Computed values

compound; symmetry; case; method; result
La2IrAg; R-3m; (11-20) facet, film thickness 8.4 Å; DFT-HSE06; computed energy band gap 0.00 eV
KAu2AsO4; I-42m; -; DFT-r2SCAN; DOS within ~0.4 eV of EF 0.181 states/eV per atom